We ran DFT-PBEsol on SrPbTi₂O₆ (strontium lead titanium oxide) [P4/mmm, no. 123] (remark: doubtful) and found that its hole mass (harmonic mean over directions) is 1.396 m_e.
When GeSi2O6 [C222] (at 12 GPa) is calculated with PBE+D3(BJ) (remark: doubtful), the hole mass (harmonic mean over directions) is 2.087 m_e.